DFT results

| formula | system | method | remark | result |
|---|---|---|---|---|
| amorphous Ga-Zn oxide (Ga:Zn = 1:2) | O atom (bonded to 1 Ga and 2 Zn; 2.73 Å from the defect) at an O vacancy holding one H (charge -1; as H on metal; the missing O was bonded to 1 Ga and 3 Zn; nearest metals Zn at 1.8 Å, Zn at 1.9 Å, Ga at 2.3 Å, Zn at 2.4 Å and Zn at 3.3 Å) | DFT-r2SCAN | such values missed their lab check; a learned potential made the glass; metals trap two of the electrons, and in HSE06 such forms are almost never as stable as charge +1; includes a lasting rearrangement of the glass | NQCC C_Q for ¹⁷O 4.86 MHz; quadrupole asymmetry parameter η 0.68 |
| non-crystalline In<sub>2</sub>O<sub>3</sub> | O atom (bonded to 3 In; 2.05 Å from the defect) at interstitial H (charge -1; as a hydroxyl; nearest metals In at 2.5 Å, In at 2.6 Å, In at 2.7 Å, In at 2.9 Å and In at 3.0 Å) | HSE06 on r²SCAN geometries | such values missed their lab check; a learned potential made the glass; it may ionize in a larger cell; metals trap two of the electrons, and in HSE06 such forms are almost never as stable as charge +1 | NQCC C_Q for ¹⁷O 3.70 MHz |
| amorphous In-Ga oxide (In:Ga = 1:5) | O atom (bonded to 1 In and 2 Ga; 3.69 Å from the defect) at an O vacancy holding two H (charge +2; as one H on metal and a hydroxyl; the missing O was bonded to 3 Ga; nearest metals Ga at 1.9 Å, Ga at 1.9 Å, Ga at 3.1 Å, Ga at 3.8 Å and Ga at 3.9 Å) | HSE06 on r²SCAN geometries | such values missed their lab check; a learned potential made the glass | NQCC C_Q for ¹⁷O 6.58 MHz |
| a-InGaO (In:Ga = 2:1) | O atom (bonded to 3 In at 2.07 to 2.14 Å), defect-free, quenched sample 5 | LAK on r²SCAN geometries | such values missed their lab check; a learned potential made the glass | NQCC C_Q for ¹⁷O 5.06 MHz |
| a-InGaO (In:Ga = 1:1) | O atom (bonded to 1 In and 2 Ga; 2.86 Å from the defect) at an O vacancy (charge +2; the missing O was bonded to 3 In and 1 Ga; nearest metals In at 2.4 Å, In at 2.4 Å, Ga at 2.5 Å, In at 2.6 Å and Ga at 3.1 Å) | LAK on r²SCAN geometries | such values missed their lab check; a learned potential made the glass; includes a lasting rearrangement of the glass | NQCC C_Q for ¹⁷O 2.87 MHz |
| amorphous indium gallium zinc oxide with an atomic ratio of In:Ga:Zn = 1:4:1 | O atom (bonded to 3 Ga; 3.43 Å from the defect) at interstitial H (charge +1; as a hydroxyl; nearest metals Ga at 2.4 Å, Ga at 2.4 Å, Ga at 2.8 Å, Zn at 3.0 Å and Ga at 3.1 Å) | HSE06 on r²SCAN geometries | such values missed their lab check; a learned potential made the glass | NQCC C_Q for ¹⁷O 6.35 MHz |
| amorphous In-Ga-Zn oxide (In:Ga:Zn = 2:3:1) | O atom (bonded to 1 In and 3 Ga; 3.00 Å from the defect) at an O vacancy holding one H (charge -1; as H on metal; the missing O was bonded to 1 In, 1 Ga and 2 Zn; nearest metals Zn at 1.8 Å, Zn at 1.9 Å, Ga at 2.1 Å, In at 2.4 Å and In at 3.4 Å) | HSE06 on r²SCAN geometries | such values missed their lab check; a learned potential made the glass; metals trap two of the electrons, and in HSE06 such forms are almost never as stable as charge +1 | NQCC C_Q for ¹⁷O 3.00 MHz |
| a-GaZnO (Ga:Zn = 1:1) | O atom (bonded to 2 Ga and 1 Zn; 2.92 Å from the defect) at an O vacancy holding one H (charge -1; as H on metal; the missing O was bonded to 2 Ga and 1 Zn; nearest metals Ga at 1.2 Å, Ga at 1.7 Å, Zn at 2.7 Å, Ga at 3.5 Å and Zn at 3.6 Å) | HSE06 on r²SCAN geometries | such values missed their lab check; a learned potential made the glass; metals trap two of the electrons | NQCC C_Q for ¹⁷O 4.82 MHz |
| amorphous indium gallium zinc oxide with an atomic ratio of In:Ga:Zn = 3:2:1 | O atom (bonded to 1 In, 1 Ga and 1 Zn at 1.82 to 2.14 Å) (the lower in coupling of 2 such), defect-free, quenched sample 6 | r²SCAN with semicore states | such values missed their lab check; a learned potential made the glass | NQCC C_Q for ¹⁷O 4.57 MHz |
| amorphous InGaZnO4 of low density (5.53 g/cm³) | O atom (bonded to 2 In and 1 Ga; to 3 In and 1 Ga without the defect; 2.91 Å from the defect) at an O vacancy with one H 2.6 Å away (charge -1; as H on metal; the missing O was bonded to 2 In and 1 Zn; the metals nearest to the vacant site are In at 1.5 Å, In at 1.9 Å, Zn at 3.3 Å, Zn at 3.4 Å and Zn at 3.5 Å) | HSE06 on r²SCAN geometries | such values missed their lab check; a learned potential made the glass; the structure isn't a minimum in HSE06; metals trap two of the electrons, and in HSE06 such forms are almost never as stable as charge +1 | NQCC C_Q for ¹⁷O 4.94 MHz |
| amorphous In-Ga-Zn oxide (In:Ga:Zn = 2:1:3) | O atom (bonded to 3 In and 1 Zn at 2.01 to 2.27 Å), defect-free, quenched sample 6 | LAK on r²SCAN geometries | such values missed their lab check; a learned potential made the glass | NQCC C_Q for ¹⁷O 2.44 MHz |
| amorphous In-Zn oxide (In:Zn = 1:3) | O atom (bonded to 1 In and 3 Zn at 2.00 to 2.15 Å), defect-free, quenched sample 7 | LAK on r²SCAN geometries | such values missed their lab check; a learned potential made the glass | NQCC C_Q for ¹⁷O 3.23 MHz |
| amorphous indium gallium zinc oxide with an atomic ratio of In:Ga:Zn = 1:1:2 | O atom (bonded to 2 In and 2 Zn; 3.67 Å from the defect) at interstitial H (charge -1; as a hydroxyl; nearest metals Zn at 2.2 Å, In at 2.4 Å, Zn at 2.4 Å, Zn at 2.7 Å and Zn at 3.0 Å) | HSE06 on r²SCAN geometries | such values missed their lab check; a learned potential made the glass; it may ionize in a larger cell; metals trap two of the electrons, and in HSE06 such forms are almost never as stable as charge +1; the sign means little, as η is near 1 | NQCC C_Q for ¹⁷O -2.83 MHz |
| amorphous Ga-Zn oxide (Ga:Zn = 5:1) | O atom (bonded to 2 Ga and 1 Zn; 3.07 Å from the defect) at an O vacancy (charge 0; the missing O was bonded to 3 Ga; nearest metals Ga at 1.5 Å, Ga at 1.8 Å, Ga at 2.4 Å, Zn at 3.2 Å and Ga at 3.5 Å) | DFT-r2SCAN | such values missed their lab check; a learned potential made the glass | NQCC C_Q for ¹⁷O 5.86 MHz; quadrupole asymmetry parameter η 0.81 |
| a-InGaO (In:Ga = 3:1) | O atom (bonded to 1 In and 2 Ga at 1.87 to 2.20 Å), defect-free, quenched sample 5 | LAK on r²SCAN geometries | such values missed their lab check; a learned potential made the glass | NQCC C_Q for ¹⁷O 3.62 MHz |
| amorphous In-Ga-Zn oxide (In:Ga:Zn = 1:2:1) | O atom (bonded to 1 In, 1 Ga and 1 Zn at 1.80 to 2.14 Å), defect-free, quenched sample 8 | r²SCAN with semicore states | such values missed their lab check; a learned potential made the glass | NQCC C_Q for ¹⁷O 5.36 MHz |
| a-InZnO (In:Zn = 2:1) | O atom (bonded to 2 In and 2 Zn; to 1 In and 2 Zn without the defect; 2.82 Å from the defect) at an O vacancy holding one H (charge -1; as H on metal; the missing O was bonded to 2 In and 1 Zn; nearest metals In at 1.4 Å, In at 2.0 Å, Zn at 3.1 Å, Zn at 3.2 Å and In at 3.7 Å) | DFT-r2SCAN | such values missed their lab check; a learned potential made the glass; metals trap two of the electrons, and in HSE06 such forms are almost never as stable as charge +1; includes a lasting rearrangement of the glass | NQCC C_Q for ¹⁷O -2.35 MHz; quadrupole asymmetry parameter η 0.43 |
| amorphous indium gallium zinc oxide with an atomic ratio of In:Ga:Zn = 3:1:1 | O atom (bonded to 2 In and 1 Zn; 3.83 Å from the defect) at interstitial H (charge -1; as a hydroxyl; nearest metals Zn at 2.4 Å, In at 2.6 Å, Ga at 2.6 Å, In at 2.7 Å and In at 2.9 Å) | DFT-r2SCAN | such values missed their lab check; a learned potential made the glass; metals trap two of the electrons, and in HSE06 such forms are almost never as stable as charge +1; includes a lasting rearrangement of the glass | NQCC C_Q for ¹⁷O 4.12 MHz; quadrupole asymmetry parameter η 0.31 |
| a-GaZnO (Ga:Zn = 2:1) | O atom (bonded to 2 Ga and 1 Zn; 2.76 Å from the defect) (the higher in coupling of 2 such) at an O vacancy holding one H (charge -1; as H on metal; the missing O was bonded to 2 Ga and 1 Zn; nearest metals Zn at 1.8 Å, Ga at 1.8 Å, Ga at 2.4 Å, Ga at 3.0 Å and Ga at 3.2 Å) | DFT-r2SCAN | such values missed their lab check; a learned potential made the glass; it may ionize in a larger cell; metals trap two of the electrons | NQCC C_Q for ¹⁷O 5.39 MHz; quadrupole asymmetry parameter η 0.67 |
| a-InZnO (In:Zn = 1:2) | O atom (bonded to 3 In and 1 Zn at 1.94 to 2.28 Å), defect-free, quenched sample 5 | LAK on r²SCAN geometries | such values missed their lab check; a learned potential made the glass | NQCC C_Q for ¹⁷O -2.83 MHz |
| amorphous indium gallium zinc oxide with an atomic ratio of In:Ga:Zn = 1:1:4 | O atom (bonded to 1 In and 3 Zn; 3.09 Å from the defect) at an O vacancy (charge 0; the missing O was bonded to 1 In and 3 Zn; nearest metals Zn at 1.5 Å, Zn at 1.6 Å, Zn at 1.6 Å, In at 2.4 Å and Zn at 3.6 Å) | DFT-r2SCAN | such values missed their lab check; a learned potential made the glass | NQCC C_Q for ¹⁷O 1.21 MHz; quadrupole asymmetry parameter η 0.78 |
| a-InGaO (In:Ga = 1:2) | O atom (bonded to 1 In and 2 Ga; 2.72 Å from the defect) at interstitial H (charge -1; as a hydroxyl; nearest metals Ga at 2.4 Å, Ga at 2.5 Å, Ga at 2.5 Å, In at 2.9 Å and Ga at 3.2 Å) | HSE06 on r²SCAN geometries | such values missed their lab check; a learned potential made the glass; metals trap two of the electrons, and in HSE06 such forms are almost never as stable as charge +1 | NQCC C_Q for ¹⁷O -6.35 MHz |
| a-GaZnO (Ga:Zn = 1:5) | O atom (bonded to 4 Zn; 3.20 Å from the defect) at interstitial H (charge -1; as a hydroxyl; nearest metals Zn at 2.5 Å, Zn at 2.5 Å, Zn at 2.8 Å, Zn at 2.9 Å and Ga at 3.0 Å) | DFT-r2SCAN | such values missed their lab check; a learned potential made the glass; metals trap two of the electrons, and in HSE06 such forms are almost never as stable as charge +1; includes a lasting rearrangement of the glass | NQCC C_Q for ¹⁷O -1.73 MHz; quadrupole asymmetry parameter η 0.89 |
| a-InZnO (In:Zn = 1:1) | O atom (bonded to 2 In and 2 Zn at 2.00 to 2.29 Å), defect-free, quenched sample 6 | LAK on r²SCAN geometries | such values missed their lab check; a learned potential made the glass | NQCC C_Q for ¹⁷O -2.71 MHz |
| amorphous indium gallium zinc oxide with an atomic ratio of In:Ga:Zn = 4:1:1 | O atom (bonded to 3 In and 1 Zn at 1.97 to 2.29 Å), defect-free, quenched sample 6 | LAK on r²SCAN geometries | such values missed their lab check; a learned potential made the glass | NQCC C_Q for ¹⁷O -2.42 MHz |
| amorphous indium gallium zinc oxide with an atomic ratio of In:Ga:Zn = 1:3:6 | O atom (bonded to 4 Zn; 3.80 Å from the defect) at an O vacancy (charge 0; the missing O was bonded to 2 Ga and 1 Zn; nearest metals Ga at 1.5 Å, Ga at 1.6 Å, Zn at 2.4 Å, Ga at 3.3 Å and Zn at 3.5 Å) | HSE06 on r²SCAN geometries | such values missed their lab check; a learned potential made the glass | NQCC C_Q for ¹⁷O 1.72 MHz |
| amorphous indium gallium zinc oxide with an atomic ratio of In:Ga:Zn = 5:1:6 | O atom (bonded to 1 In, 1 Ga and 2 Zn at 1.89 to 2.27 Å), defect-free, quenched sample 6 | r²SCAN with semicore states | such values missed their lab check; a learned potential made the glass | NQCC C_Q for ¹⁷O -2.71 MHz |
| non-crystalline Ga<sub>2</sub>O<sub>3</sub> | O atom (bonded to 3 Ga; 3.25 Å from the defect) at an O vacancy holding one H (charge +1; as H on metal; the missing O was bonded to 3 Ga; nearest metals Ga at 1.9 Å, Ga at 2.2 Å, Ga at 2.6 Å, Ga at 2.7 Å and Ga at 2.9 Å) | HSE06 on r²SCAN geometries | such values missed their lab check; a learned potential made the glass | NQCC C_Q for ¹⁷O 5.97 MHz |
| amorphous indium gallium zinc oxide with an atomic ratio of In:Ga:Zn = 10:1:1 | O atom (bonded to 3 In; 3.55 Å from the defect) at an O vacancy holding two H (charge +2; as one H on metal and a hydroxyl; the missing O was bonded to 3 In and 1 Ga; nearest metals Ga at 1.8 Å, In at 2.2 Å, In at 2.5 Å, In at 2.8 Å and In at 3.6 Å) | HSE06 on r²SCAN geometries | such values missed their lab check; a learned potential made the glass; includes a lasting rearrangement of the glass | NQCC C_Q for ¹⁷O 3.81 MHz |
| amorphous indium gallium zinc oxide with an atomic ratio of In:Ga:Zn = 5:1:3 | O atom (bonded to 3 In and 1 Zn at 2.01 to 2.36 Å), defect-free, quenched sample 6 | r²SCAN with semicore states | such values missed their lab check; a learned potential made the glass | NQCC C_Q for ¹⁷O -2.88 MHz |